First-principles data

1. Tl4O(CO3) [P21]: DFT-r2SCAN magnetic moment per atom 0.0 Bohr magnetons per atom
2. HfMnSb [No. 216]: DFT-r2SCAN calculated energy band gap 0.0 eV
3. Sc2RhO5 [No. 31]: DFT-r2SCAN mean atomic volume 12 Å³/atom
4. Y3CuAs2O2 [P21/c]: r²SCAN+rVV10 ρ 5.94 g/cc, formation energy with respect to competing phases 69 meV/atom, cohesive energy Ec 5.96 eV atom⁻¹, electronic DOS g(EF) 0.09 per eV per atom
5. LiY [Fd-3m]: DFT-r2SCAN calculated energy band gap 0.0 eV
6. MgCoTe3 [No. 4]: r²SCAN+rVV10 ΔEf -0.4 eV atom⁻¹
7. Cu2Hg2SiSe5 [Cc]: r²SCAN+rVV10 ρ 6.74 g/cc, formation energy with respect to competing phases 21 meV/atom, cohesive energy Ec 3.11 eV atom⁻¹, electronic DOS g(EF) 0.00 per eV per atom
8. Rb3AsSe4 [No. 62]: DFT-HSE06 ΔEf -0.9 eV atom⁻¹
9. ScTe2 [No. 164]: r²SCAN+rVV10 magnetic moment per atom 0.0 Bohr magnetons per atom
10. Cu2AgIn3 [No. 166]: DFT-r2SCAN magnetic moment per atom 0.0 Bohr magnetons per atom
11. IrGe [No. 62], (001) surface: DFT-r2SCAN work function 4.7 eV
12. CuSn(OH)6 [No. 2]: r²SCAN+rVV10 (remark: the magnetic order is undecided) magnetic moment per atom 0.0 Bohr magnetons per atom